Crystal  System  Method  Remark  Result
MgF2(110)  ligand transfer F* + HBr → Br* + HF, which hands Br to a top Mg atom (originally bonded to 5 F), 1.58 nm² cell  r2SCAN+rVV10  the ligand ends on another atom  change in zero-point energy from the separated reactants to the separated products 0.05 eV
non-crystalline MgSiO3  reaction Si-O + HCl → Si-Cl + H-O of one molecule with one Si-O bond, at a 1.6 Å scissile bond chosen as representative, where the attacked silicon has 4 O ligands and the leaving oxygen binds 1 Si and 2 Mg at 103° and 137° to the bond  r2SCAN+rVV10  a learned potential made the glass; other bonds change too; the molecule splits at another bond first; counted from a lower form of the glass  ZPE(products) − ZPE(free reactant molecule) − ZPE(empty glass) 0.15 eV
non-crystalline WO3  reaction W-O + H2 → W-H + H-O of one molecule with one W-O bond, for one representative 2.02 Å W–O bond, attacked W coordinated by 5 O, leaving O by 2 W, W–O–W angle 170°  r2SCAN+rVV10  a learned potential made the glass; other bonds change too; its cells are open ones, with large voids; reducing the cations instead may be far more favourable; the attacked bond doesn't fully break  ZPE(products) − ZPE(free reactant molecule) − ZPE(empty glass) 0.25 eV
AlN(10-10) terminated by Al–NH2 and N–H groups (one per surface Al and N, respectively)  reaction N-H* + N-Al(NH2)2* → (N)2Al(NH2)* + NH3 (condensation; following N-H* + AlMe3 → N-AlMe2* + CH4 and then N-AlMe2* + NH3 → N-AlMe(NH2)* + CH4 and then N-AlMe(NH2)* + NH3 → N-Al(NH2)2* + CH4; the grafted Al is bonded to one N and one NH2 of the surface), slab area 0.93 nm² per cell  r2SCAN+rVV10  may be largely strain  zero-point contribution to the reaction energy, products at infinite separation -0.11 eV
Si(111) covered by 1 ML F (one per top Si atom)  etch step (*Si)2SiF2 + Cl(g) → (*Si)SiClF2 + *Si• (Cl• breaking the Si-Si back bond; once the site has reacted with 1 F2), 1.15 nm^2 surface supercell  r2SCAN+rVV10  an adsorbed atom starts beneath the surface; its electronic state is in doubt; without the halogen atom's spin-orbit coupling  ZPE correction to the reaction energy (separated reactants → product) 0.03 eV
amorphous Si2N2O with 1.7 NH2, 3.4 OH and 3.4 NH per nm²  etch step (*NH)2(*O)Si(OH) + HCl(g) → (*NH)2(*O)SiCl + H2O(g) (HCl replacing OH), at the Si that starts bonded to O at 1.62, O at 1.66, N at 1.70 and N at 1.73 Å, whose 1.62 Å bond breaks, 1.18 nm² cell  r2SCAN+rVV10  its edge-sharing tetrahedra may be unusually reactive; one patch of a glass that a learned potential made; one site of one small amorphous model; the surface is metastable, as it has a lower form  change in zero-point energy from isolated reactants to isolated products 0.04 eV
non-crystalline SiCN hydrogenated to 21 at.% H (cell formula Si46N32C26H28)  reaction Si-H + HCl → Si-Cl + H2 of one molecule with one Si-H bond, one bond (1.5 Å) selected as representative, nearest neighbors of the attacked Si: H 1.50 Å, C 1.82 Å, C 1.84 Å, C 1.88 Å, leaving H bonded to 1 Si  r2SCAN+rVV10  the glass is a bond-switching model; this glass's gap and easiest reactions may be those of defects  change in zero-point energy on reaction, from the free gas and the empty glass to the reacted glass and the free by-product -0.10 eV
bare Ta(110)  reaction AlHMe2 → AlMe2* + H* (dissociative adsorption), 1.23 nm² cell  r2SCAN+rVV10  -  ZPE correction to the reaction energy, separated reactants → product 0.03 eV
F-covered GaN(0001) having three F atoms for each four uppermost Ga  etch step *GaF2 + HCl(g) → *GaF2-Cl + H (on 1 N), where Cl is shared with Ga and Ga (HCl splitting its H-Cl bond), 1.05 nm^2 surface supercell  r2SCAN+rVV10  other bonds change too; the polar slab has an unscreened field  ZPE correction to the reaction energy (separated reactants → product) 0.16 eV
bare a-HfO2  ligand transfer O* + SOCl2 → O-SOCl* + Cl*, which hands Cl to a top Hf atom (originally bonded to 5 O), 1.19 nm^2 surface supercell  r2SCAN+rVV10  one patch of a glass that a learned potential made; other bonds change too  ZPE correction to the reaction energy (separated reactants → product) 0.04 eV
bare GaSb(110)  etch step SF4(g) → F (on 1 Ga) + SF3 (on 1 Sb) (SF4 breaking its S-F bond), 1.58 nm² cell  r2SCAN+rVV10  -  zero-point energy correction to the reaction energy relative to the separated reactants -0.01 eV
otherwise H-covered diamond(001)-2×1  reaction SiH2(g) → SiH2* (addition to dangling bonds; the Si atom bridges the two sites) at the two atoms of one dimer (bare C and bare C), 1.01 nm² cell  r2SCAN+rVV10  a structure isn't fully relaxed  ZPE correction to the reaction energy, separated reactants → product 0.18 eV